Calculated properties

reaction Mo((CH3)3CN)2(N(CH3)2)2* + H* → Mo((CH3)3CN)2(N(CH3)2)* + HN(CH3)2* on Mo(111) | harmonic transition-state theory on RPBE//rev-vdW-DF2 (remark: only an estimate, as no saddle converged) | 200 °C forward rate constant per site at unit coverages, log10(k/s⁻¹): 13.0 | 300 °C forward rate constant per site at unit coverages, log10(k/s⁻¹): 13.1 | 400 °C forward rate constant per site at unit coverages, log10(k/s⁻¹): 13.1 | common logarithm of the rate constant of the back reaction in s⁻¹ per site, at 300 °C and unit coverages: -7.7
gas-phase dissociation GaMe2(OSiH3)⁺ → GaMe(OSiH3)⁺ + CH3 | ωB97M-V//ωB97X-D3(BJ) (remark: not checked against measurements) | dissociation energy at 0 K: 0.66 eV
Y-doped tetragonal (P42/nmc) Hf0.5Zr0.5O2 with Y on 12.5% of cation sites and compensating vacancies on 3.12% of O sites, +2% biaxial strain relative to the polar phase's (001) plane, lowest-energy orientation for this phase, one Hf14Zr14Y4O62 SQS cell | DFT-PBEsol (remark: not checked against measurements; the tetragonal cell is distorted, and is tetragonal only on average) | min(apc, bpc, cpc): 5.064 Å | pseudocubic lattice parameter bpc, with apc ≤ bpc ≤ cpc: 5.174 Å | longest pseudocubic lattice parameter: 5.350 Å
gaseous HfCp2H, name: bis(cyclopentadienyl)hydridohafnium | ωB97M-V//ωB97X-D3(BJ) (remark: not checked against measurements; a ground state's spin is unsure; more diffuse functions might bind the anion more) | adiabatic electron affinity: 0.10 eV | first VDE of the corresponding monoanion: 0.14 eV
gaseous SiClBrI⁺, singlet, cation of: bromochloroiodosilyl radical | ωB97X-D3(BJ) | zero-point energy: 0.128 eV
WSi2 [I4/mmm] | RPBE + defect scattering theory (remark: not checked against measurements; only the initial slope, as a whole at.% may add far less) | residual resistivity per at.% excess Si in the dilute limit, with W vacancies as the compensating defect: 103 μΩ-cm
quartz (SiO2) [P3_221], H–Ge defect pair (H_i–Ge_Si), charge +1, atom: O with 1 H at 1.00 Å, 1 Si at 1.73 Å and 1 Ge at 1.89 Å, 1.0 Å from the defect | HSE06 ΔSCF on r2SCAN geometries (remark: such values missed their lab check) | O 1s binding energy shift with respect to the pristine bulk: 3.51 eV
pristine Cu(100), O atom (bonded to 4 Cu of the surface) of reacted O3 (split into O (on Cu) and O2 (on Cu)), at a coverage of 0.99/nm² | PBEsol ΔSCF on r2SCAN+rVV10 geometries (remark: other products may be lower) | Fermi-referenced O 1s XPS binding energy calibrated to a single measured peak: 529.35 eV
CH3CH(CH3)OH* dissociation to CH3C(CH3)OH* + H* at the (111) surface of rhodium | r2SCAN+rVV10//rev-vdW-DF2 (remark: the same calculation in rev-vdW-DF2 missed its lab check; the slab's lower magnetic state isn't used) | activation energy from the adsorbed reactant: 0.76 eV | ETS relative to the gas-phase reactant: -0.27 eV
the gas-phase dissociative electron attachment e⁻ + XeF2 → XeF⁻ (as loosely held pieces) + F | PBE0-D3(BJ)//ωB97X-D3(BJ) (remark: not checked against measurements) | 0 K thermochemical threshold energy: -0.94 eV
gaseous IrI(CO), name: carbonyliodoiridium | CCSD(T)//ωB97X-D3(BJ) (remark: not checked against measurements; a ground state's spin is unsure; probably a little low, as the bonds to iodine come out too short) | E(neutral) − E(anion) with both at the neutral equilibrium geometry: 3.24 eV
amorphous In-Ga-Zn oxide (In:Ga:Zn = 1:2:1), O atom (bonded to 2 Ga and 1 Zn; to 3 Ga without the defect; 2.60 Å from the defect) at an O vacancy holding one H (charge -1; as H on metal; the missing O was bonded to 3 Ga; nearest metals Ga at 1.4 Å, Zn at 2.0 Å, Ga at 2.3 Å, Zn at 3.0 Å and Ga at 3.2 Å) | LAK on r2SCAN geometries (remark: such values missed their lab check; a learned potential made the glass; metals trap two of the electrons, and in HSE06 such forms are almost never as stable as charge +1) | ¹⁷O quadrupolar coupling constant C_Q: 4.18 MHz